First-principles data

1. Ru2CoNi intermetallic (Pmm2, orthorhombic): WC magnetic moment per atom 0.4 Bohr magnetons per atom
2. mercury chromium oxide (HgCrO3) (P4/mbm, tetragonal): r²SCAN magnetic moment per atom 0.4 Bohr magnetons per atom
3. Cu2FeSnSe4 (Fmm2), -0.8% biaxial strain in the (100) plane: GGA-PBE magnetic moment per atom 0.0 Bohr magnetons per atom
4. GdHgPb (P63/mmc): r²SCAN magnetic moment per atom 2.4 Bohr magnetons per atom
5. Co2Cu intermetallic (I4/mmm, tetragonal): GGA-PBE magnetic moment per atom 1.1 Bohr magnetons per atom
6. yttrium titanium oxide (YTiO3) (P63/mmc, hexagonal): GGA-PBE magnetic moment per atom 0.0 Bohr magnetons per atom [observed: YTiO3 (phase not stated): saturation moment per atom = 0.168 μB (single crystal, 4.2 K)]
7. lead nickel oxide (PbNi2O3) (Cmmm, orthorhombic): r²SCAN magnetic moment per atom 0.2 Bohr magnetons per atom
8. titanium manganese silver oxide (Ti4Mn2Ag3O13) (C2/m, monoclinic): PBE+U magnetic moment per atom 0.3 Bohr magnetons per atom
9. ScBiFe2O6 (R3), spins ferromagnetic: HSE06 magnetic moment per atom 0.6 Bohr magnetons per atom
10. barium manganese oxide (BaMnO3) (R3m, rhombohedral), (0001) biaxial strain, ε = +4.5%: HSE06 magnetic moment per atom 0.2 Bohr magnetons per atom
11. iron fluoride (FeF2) (P42/mnm, tetragonal), cell parameters taken from CoF2: HSE06 magnetic moment per atom 1.3 Bohr magnetons per atom [observed: FeF2 (amorphous): saturation moment per atom = 1.3 μB (film, approximate; saturated at high field, below 21 K, magnetization)]
12. vanadium niobium nitride (VNb2N3) (Immm, orthorhombic): WC magnetic moment per atom 0.2 Bohr magnetons per atom
13. bismuth manganese fluoride (BiMnF6) (Cmme, orthorhombic): PBE+U magnetic moment per atom 0.0 Bohr magnetons per atom
14. cobalt platinum vanadium germanide (Co2Pt2VGe) (P-6m2, hexagonal): GGA-PBEsol (remark: doubtful) magnetic moment per atom 0.3 Bohr magnetons per atom
15. CoAl intermetallic (R-3m, rhombohedral), (0001) biaxial strain, ε = +2%: GGA-PBE magnetic moment per atom 0.3 Bohr magnetons per atom
16. europium germanide (EuGe2) (P6/mmm, hexagonal): LDA magnetic moment per atom 2.3 Bohr magnetons per atom
17. Fe5Ni3 intermetallic (C222, orthorhombic), ε_biax = +2% in the (001) plane, all other strains zero: GGA-PBEsol magnetic moment per atom 1.8 Bohr magnetons per atom [observed: unstrained Fe0.625Ni0.375 (alloy): saturation moment per atom = 1.914 μB (2 K, mean moment, mainly fcc)]
18. NiPd intermetallic (P-6m2, hexagonal): GGA-PBEsol magnetic moment per atom 0.5 Bohr magnetons per atom
19. Fe4Co3Pt intermetallic (P4/mmm, tetragonal), (100) biaxial strain, ε = +1%: GGA-PBE magnetic moment per atom 2.1 Bohr magnetons per atom
20. Mn2PCl (P3m1, trigonal), alternating spin-up and spin-down (0001) planes: GGA-PBEsol magnetic moment per atom 0.8 Bohr magnetons per atom
21. MnAu2Al intermetallic (Fm-3m, cubic): LDA magnetic moment per atom 0.9 Bohr magnetons per atom [observed: saturation moment per atom = 0.775 μB]
22. CoPd intermetallic (Pmmn, orthorhombic), (010) biaxial strain, ε = -0.75%: GGA-PBEsol magnetic moment per atom 1.1 Bohr magnetons per atom [observed: unstrained CoPd (Fm-3m): saturation moment per atom = 1.16 μB (extrapolated to 0 K and infinite field, magnetic induction)]
23. Ni3Au (Imm2), +1% biaxial strain in the (010) plane: LDA magnetic moment per atom 0.4 Bohr magnetons per atom [observed: unstrained Ni0.75Au0.25 (alloy, Fm-3m): saturation moment per atom = 0.32 μB (quenched solid solution, from saturation magnetisation extrapolated to 0 K)]
24. lead titanium tantalum oxide (Pb2TiTaO6) (P4/mmm, tetragonal), +1.6% [110] uniaxial strain, lateral dimensions fixed: GGA-PBE (remark: doubtful) magnetic moment per atom 0.1 Bohr magnetons per atom